Simulation summary

formula & symmetry & theory & lowest Γ-point phonon frequency excluding acoustic modes (imaginary reported as negative) [cm⁻¹] \\
\hline
B5P2As2Sb & I-4m2, no. 119 & GFN1-xTB (tight binding) & 97.23 \\